Interstitial W in monoclinic HfO2 [P21/c] (charge +1, spin 1/2, about C1 symmetry) was studied in PBEsol on HSE06 geometries, where its summed spin population Σρ(Hf) equals 0.10 electrons, its summed spin population Σρ(O) equals 0.27 electrons and its summed spin population Σρ(W) equals 0.63 electrons.